Calculations on TlBi (space group Pm-3m) with DFT-r2SCAN yield a D<sub>calc</sub> of 11.13 g/cc, an energy above the convex hull of competing phases of 145 meV/atom, an energy of cohesion of 2.06 eV per atom and a DOS at the Fermi level of 0.58 per eV per atom. With DFT-r2SCAN, we obtain for orthorhombic Be<sub>2</sub>Ge<sub>5</sub>N<sub>8</sub> (space group Pmn2<sub>1</sub>) a G of 115 GPa and a Young's modulus of 284 GPa.